{"compound": "K3SbS4", "space_group": "I-43m", "method": "G0W0 from r2SCAN", "least direct gap by G0W0 from r2SCAN [eV]": 4.51, "excess of the least direct gap over the band gap by G0W0 from r2SCAN [eV]": 0.22}